With r2SCAN, we obtain for ordered Cd0.5Hg0.5S0.5Te0.5 (space group Pmm2, No. 25) (remark: without LO-TO splitting) a highest optical phonon frequency at Γ of 236 cm^-1. Calculations on InGaAl3P5 (space group Imm2) (+1% biaxial strain in the (001) plane) with r2SCAN (remark: without LO-TO splitting) yield a highest optical phonon frequency at Γ of 462 cm^-1. With EAM (force field), we obtain for ZrNi6Al (space group P4/mmm, No. 123) (-3% biaxial strain in the (110) plane) (remark: without LO-TO splitting) a highest optical phonon frequency at Γ of 362 cm^-1. Calculations on CuPt4 (space group I4/m) (+0.8% biaxial strain in the (001) plane) with MEAM (force field) (remark: without LO-TO splitting) yield a highest optical phonon frequency at Γ of 170 cm^-1. Calculations on KLa2NbO6 (space group C2/m, No. 12) with PET-OMat-S (machine-learned potential) (remark: without LO-TO splitting) yield a highest optical phonon frequency at Γ of 762 cm^-1. With r2SCAN, we obtain for Rh2AuGe (space group P4/mmm, No. 123) (remark: without LO-TO splitting) a highest optical phonon frequency at Γ of 237 cm^-1. With MACE-MPA-0+D3(BJ) (machine-learned potential), we obtain for AgMn2InTe4 (space group I-42m, No. 121) (+1.5% biaxial strain in the (001) plane, other dimensions held) (remark: without LO-TO splitting) a highest optical phonon frequency at Γ of 174 cm^-1. With BEEF-vdW, we obtain for ordered In0.25Al0.75As0.75Sb0.25 (space group P3m1, No. 156) (remark: without LO-TO splitting) a highest optical phonon frequency at Γ of 360 cm^-1. With PBEsol, we obtain for In4BSb5 (space group R3m, No. 160) (remark: without LO-TO splitting) a highest optical phonon frequency at Γ of 520 cm^-1. Calculations on ordered Cd0.2Zn0.8Se0.8Te0.2 (space group R3m, No. 160) (-1.6% biaxial strain in the (11-20) plane) with r2SCAN (remark: without LO-TO splitting) yield a highest optical phonon frequency at Γ of 239 cm^-1. With PBEsol, we obtain for MgY2F8 (space group C2/m, No. 12) (remark: without LO-TO splitting) a highest optical phonon frequency at Γ of 593 cm^-1. Calculations on AgCuZnSiSe4 (space group I-4, No. 82) with PBEsol (remark: without LO-TO splitting) yield a highest optical phonon frequency at Γ of 392 cm^-1.